zinc blende GaAs (F-43m, #216), Os on the Ga site, charge 0, spin 1/2, about C3v symmetry, nucleus: As with 4 Ga at 2.45 Å, 6.12 Å from the atom with the most spin, mean of 3 alike; r²SCAN on HSE06 geometries (remark: sensitive to the k-mesh; rough, as it's sensitive to the k-mesh); C<sub>Q</sub>(⁷⁵As): 7.06 MHz
rhombohedral YOF, Co on the Y site; HSE06 hybrid DFT (remark: this charge state isn't settled); distance between Co and its nearest neighbor O in the +3 charge state: 1.83 Å; Co displacement from the ideal lattice site, charge state +3: 0.72 Å
bare β-Ga2O3(010), ligand transfer O* + BF3 → O-BF2* + F*, which hands F to a top Ga atom (originally bonded to 3 O), 1.37 nm² cell; transition-state theory on ωB97M-V//r²SCAN+rVV10 (remark: not checked against measurements; the surface is metastable, as it has a lower form); base-10 logarithm of the forward rate constant in s⁻¹ at 150 °C, with the adsorbed state as the initial state: 10.8; base-10 logarithm of the forward rate constant in s⁻¹ at 250 °C, with the adsorbed state as the initial state: 11.3; base-10 logarithm of the forward rate constant in s⁻¹ at 350 °C, with the adsorbed state as the initial state: 11.6
non-crystalline In-Zn oxide of metal composition In:Zn = 2:1, O atom (bonded to 2 In and 2 Zn; 3.13 Å from the defect) at an O vacancy holding one H (charge +1; as H on metal; the missing O was bonded to 3 In and 1 Zn; nearest metals In at 2.1 Å, Zn at 2.4 Å, In at 2.6 Å, In at 2.7 Å and In at 3.0 Å); LAK on r²SCAN geometries (remark: such values missed their lab check; a learned potential made the glass; includes a lasting rearrangement of the glass); oxygen-17 quadrupolar coupling C_Q: 2.68 MHz
MgO (Fm-3m), S on O's site, charge +3, spin 1/2, about C1 symmetry, nucleus: Mg with 5 O at 1.91 to 2.17 Å and 1 S at 2.35 Å, 2.35 Å from the atom with the most spin; HSE06 hybrid DFT (remark: this charge is never the stable one); ²⁵Mg quadrupolar coupling constant C<sub>Q</sub>: -4.48 MHz; η<sub>Q</sub>: 0.59; spin density integrated over the atom's Voronoi cell: 0.010 electrons; PAW-sphere s spin population of the atom: -0.001 electrons; l = 1 component of the spin population in the atom's PAW sphere: 0.001 electrons; d-projected spin magnetization within the atom's PAW sphere: 0.002 electrons
Ru<sub>2</sub>Al<sub>3</sub> (I4/mmm, #139), F at a vacancy of Ru near Ru on Al's site, replacing one 2a Al atom; r2SCAN meta-GGA; point-defect relaxation volume from a 245-site supercell calculation: 5.2 Å^3; minimum interatomic distance between the defect atom and Al: 1.81 Å; Bader charge on the F point-defect atom: -1.09 e
CH<sub>3</sub>O on Mo(321) precovered with 1.2 ethylbenzene molecules per nm², 1.67 nm² cell, PhEt: ethylbenzene; rev-vdW-DF2; Bader charge on the adsorbate (net): -0.62 e; ΔΦ (after minus before adsorption): -0.11 eV; highest adsorbate normal-mode frequency (harmonic approximation): 2976 1/cm
the gas-phase ligand exchange PtF6 + SiCl4 → PtClF5 + SiCl3F; ωB97M-V//ωB97X-D3(BJ) (remark: not checked against measurements; DFT didn't confirm the whole path; strong spin-orbit coupling is left out); enthalpy of the transition state at 298 K relative to the separated reactants for step 2 of 2 on the triplet pathway: -69.3 kJ mol⁻¹
Mo/ML-WS<sub>2</sub> (single adatom) at 1.5% biaxial tension; r²SCAN+rVV10 (remark: this method missed its lab check on metal adatoms; the adatom is metastable, as it's lower once it enters or rearranges the surface; functionals disagree on its spin); atomic adsorption energy with respect to the isolated atom (negative means binding): -0.838 eV
Al<sub>3</sub>Ti (I4/mmm, #139), free-standing [110] nanowire (d = 0.94 nm), D0₂₂ phase, 24 atoms per 1D cell, Al<sub>18</sub>Ti<sub>6</sub>, 300 K, j ∥ wire axis; PBEsol on rescaled r²SCAN geometries (remark: not checked against measurements); ballistic conductance G<sub>b</sub>: 3.59 G₀; ballistic conductance per unit cross-sectional area: 0.402 ×10¹⁵ S/m²; Sharvin conductance per unit area relative to the bulk value: 0.821; fraction of bulk conductivity at the same constant scattering time: 0.403; majority-spin ballistic conductance fraction G<sub>maj</sub>/(G<sub>maj</sub> + G<sub>min</sub>): 47 %
rutile (TiO<sub>2</sub>), complex formed by F on the O site and F on the O site, charge +1, spin 1/2, about C1 symmetry, nucleus: O with 3 Ti at 1.86 to 2.04 Å, 2.04 Å from the atom with the most spin; HSE06 hybrid DFT (remark: this charge is never the stable one); a<sub>iso</sub>(¹⁷O): 5.59 MHz; ¹⁷O dipolar hyperfine coupling T (A∥ = a<sub>iso</sub> + 2T): -2.45 MHz; spin density integrated over the atom's Voronoi cell: 0.015 electrons; PAW-sphere s spin population of the atom: -0.001 electrons; l = 1 component of the spin population in the atom's PAW sphere: -0.007 electrons
sphalerite ZnTe, Rh on the Zn site; HSE06 hybrid DFT; zero-phonon transition energy for electron capture by the q = 0 defect: 1.18 eV; relaxation energy E<sub>rel</sub> (electron capture, initial charge 0): 0.26 eV; average vibrational quantum for electron capture by a centre of charge 0: 14 meV; lower bound on the Huang–Rhys factor S for electron capture in charge state 0: 18.2; classical barrier height E<sub>b</sub> for radiationless electron capture at defect charge 0: 0.82 eV; emission maximum assuming radiative electron capture by a center of charge 0: 0.92 eV
amorphous multicomponent oxide with In, Ga and Zn cations in a mole ratio of 3:1:1, O atom (neighbours In at 2.15 Å (which has 5 O), In at 2.17 Å (5 O), In at 2.27 Å (6 O), In at 2.38 Å (6 O); 2.65 Å from the defect) at an O vacancy (charge +2; the missing O was bonded to 4 In; nearest metals In at 2.2 Å, In at 2.4 Å, In at 2.5 Å, In at 2.8 Å and Zn at 3.3 Å), spectrum broadened by 1 eV, photon energies calibrated using the experimental ZnO peak; r²SCAN with half a core hole (remark: such values missed their lab check; a learned potential made the glass; includes a lasting rearrangement of the glass); E<sub>onset</sub> (O K-edge, σ = 0.25 Mb): 531.26 eV; centroid energy of the O K-edge absorption spectrum between 528 and 548 eV: 537.88 eV; energy of the 1st of 2 peaks in the oxygen K-edge X-ray absorption spectrum: 534.1 eV; position of the 2nd of 2 oxygen K-edge absorption peaks: 539.1 eV
CH<sub>3</sub>CHC* → CH<sub>2</sub>CHC* + H* on the Al-terminated D0₂₃ ZrAl<sub>3</sub>(110) surface; r²SCAN+rVV10//rev-vdW-DF2 (remark: not checked against measurements); reaction energy relative to isolated adsorbed species, without coadsorbate interactions: 0.14 eV
ZnO (P63mc) with V on 6.25% of the Zn sites (2.6×10²¹ cm⁻³), periodic array of neutral dopants, at the undoped r2SCAN lattice, no spin-orbit coupling; r2SCAN meta-GGA (remark: not checked against measurements); doping-induced energy shift of the lowest VBM sublevel, majority spin: -0.617 eV; share of the majority-spin VBM spectral weight carried by the lowest split level: 8 %; energy of the second-lowest majority-spin VBM-derived level relative to the undoped VBM: -0.034 eV; 2nd-lowest E<sub>v</sub> sublevel spectral weight (majority spin): 72 %; dopant-induced energy shift of the third-lowest component of the split VBM, majority-spin channel: 3.705 eV; spectral weight of the third-lowest component of the split valence band edge, spin majority: 9 %
C diffusion along the coincidence interface of Mo(110) with Si-terminated 3C-SiC(111), 6:5 coincidence cell, rotation angle 19.5°, SiC strained by 2.3% and 0.2%; RPBE (remark: the same calculation in r2SCAN missed its lab check; an idealized interface); E<sub>a</sub> along [-111], with any defect formation energy included: 1.16 eV; E<sub>a</sub> along [1-12], with any defect formation energy included: 1.68 eV; activation energy in the easiest direction minus the bulk value: -0.08 eV; activation energy in the easiest direction minus the bulk value, plus the segregation energy: -1.49 eV